Simulation summary

DFT (r2SCAN) run on rhombohedral CPtTa2 (space group R-3m) finished: λ at the reflectance dip = 410 nm, reflectance at the dip = 45 %